Calculated properties

formula, symmetry, case, theory, remark, result, experimental value
α-Fe2O3, R-3c, -, LDA, -, electronic density of states near the Fermi level (within about 0.2 eV) 1.321 states/eV per atom; spin polarization near E_F -29.67 %; largest atomic spin magnetic moment 3.060 μB, "ordered moment 5 μB (α, corundum, for Fe, approximate, neutron diffraction)"
RhCo(110) surface, P4/mmm, 3.8 Å thick, LDA, -, WF 4.9 eV, -
CuAgTi2, P4mm, -, PBE, -, electronic density of states near the Fermi level (within about 0.2 eV) 0.583 states/eV per atom; average v_F 3.728 10⁵ m/s, -
AlSc4N5(100) surface, C2/m, 13.5 Å thick, PBEsol, -, surface energy γ 3.6 J m-2, -
MoW2Te3SSe2, -, ultrathin sheet, PBEsol, -, directional harmonic mean hole mass ⟨1/m_h*⟩⁻¹ 0.551 mₑ; mixing energy relative to isostructural W2MoS4Se2 and W2MoTe4Se2 sheets 16.00 meV per atom, -
CuRh(11-20) surface, P-6m2, 5.3 Å thick, PBE, doubtful, spin polarization near E_F -34.60 %; largest atomic spin magnetic moment 0.877 μB, -
Co, Fd-3m, "(111) surface, 9.4 Å film", r²SCAN+rVV10, -, computed bandgap energy 0.0 eV, "bulk Co (phase not stated): band gap 0 eV (a metal, no gap)"
Al2Sc3N5, Immm, -, PET-OMat-S (machine-learned potential), -, θ_D^el 895.5 K, -
Ga3PAsSb, P3m1, -, MACE-MPA-0 (machine-learned potential), -, elastic constant C44 27.57 GPa; Poisson's ratio (Voigt–Reuss–Hill average) 0.281; Vickers hardness (empirical model) 4.499 GPa; polycrystalline P-wave velocity 4.469 km s⁻¹; shear sound speed (polycrystalline) 2.466 km s⁻¹; θ_D^el 281.0 K, -
HInO2, Pmn21, "neutral F at an interstitial site (F_i), 32-atom cell, chemical potentials of the pure elements", r²SCAN, -, defect formation enthalpy ΔH_f 1.0 eV, -
2H-WSSe, -, -, PBE+D3(BJ), -, directional harmonic mean hole mass ⟨1/m_h*⟩⁻¹ 0.712 mₑ, -
VNbTaN3, Amm2, "C-on-N substitution (C_N) (next to 2 Ta and 4 V), doped with 16.7% carbon", r²SCAN, doubtful, electronic density of states near the Fermi level (within about 0.4 eV) 0.312 states/eV per atom, -
HfZrSi2, -, "(100) film, about 11 Å thick (on the ordered crystal's own axes)", r²SCAN, -, electronic density of states near the Fermi level (within about 0.2 eV) 0.454 states/eV per atom, -
Hf5CN4(110) surface, I4/m, 15.3 Å thick, PBE, -, mean nearest-neighbor separation 2.206 Å; film thickness measured between the outermost atomic centers 14.24 Å; separation of the closest pair of atoms 2.068 Å, -
Heusler AlMn2V, Fm-3m, -, PBEsol, doubtful, average volume per atom 12 Å³ per atom, -
Mo3C2P, R32, -, PBEsol, -, electronic density of states near the Fermi level (within about 0.4 eV) 0.295 states/eV per atom, -
wurtzite beryllium selenide(11-20) surface, -, 3.7 Å thick, HSE03, -, VBM depth below vacuum 7.0 eV, -
Bi2Sb2SeTe5, Pm, -, HSE06@PBE, -, computed bandgap energy 0.4 eV, -
vacancy-ordered double perovskite Rb2TeBr6, Fm-3m, "Cs substituting for Rb, 1 in 8", PBE, -, substitutional energy -0.2 eV, -
chromium diboride (CrB2), -, "(11-20)-oriented film, ~7 Å thick, outermost Cr replaced by W", LDA, -, net magnetic moment μ 0.0 μ_B/atom, -
Na3In2CoO6, C2/m, "(010) surface, 14.1 Å film", PBEsol, -, electron affinity χ 3.2 eV, -
SnSi2Ge3, Imm2, "(010) surface, 6.1 Å film, hydrogen-capped", PBE, doubtful: it includes the strain energy of another functional's geometry, γ (relative to bulk and molecular H2) 0.242 J m-2, -
ZnHgTe2, P3m1, -, PBEsol, -, computed minimum vertical band gap 0.191 eV, -
CrMo2N3, P-6m2, "neutral N self-interstitial (N_i), supercell size: 24 atoms", LDA, -, electronic density of states near the Fermi level (within about 0.4 eV) 0.550 states/eV per atom; M_tot per cell 0.000 μB; largest atomic spin magnetic moment 0.000 μB, -
GaInS3, Cc, -, PBEsol, -, E_f -0.6 eV atom⁻¹, -
diarsenic triselenide (As2Se3), C2/m, "ultrathin sheet, 2-layer", r²SCAN+D3(BJ), -, energy of cleavage 0.4 J m-2, -
defect chalcopyrite ZnGa2Te4, I-4, "Si substituting for Ga (site 1 of 2), 1 in 10", LDA, -, computed largest E_g near the Fermi energy 0.817 eV; computed ε(lowest unoccupied) − ε(highest occupied) 0.000 eV, "undoped ZnGa2Te4 (defect chalcopyrite, I-4): band gap 1.35 eV (298 K)"
cubic strontium difluoride(311) surface, -, 8.8 Å thick, HSE06@PBE, -, electron affinity χ 1.3 eV, -
GaIn3Sb4, P-43m, -, PET-MAD-S 1.6 (machine-learned potential), -, polycrystalline P-wave velocity 3.609 km s⁻¹; shear sound speed (polycrystalline) 1.980 km s⁻¹; θ_D^el 204.0 K, -
TiGeSi, C2/c, "(001) surface, 8.6 Å film", PBEsol, -, surface energy γ 1.9 J m-2, -
Ge5Si7, R3, "P-on-Ge substitution (P_Ge) (site 5 of 5), 1 of 10 replaced", PBEsol, -, substitutional energy 0.2 eV, -
Y2Ni2Ge, Immm, "(100) surface, 6.1 Å film", PBEsol, -, WF 3.5 eV, -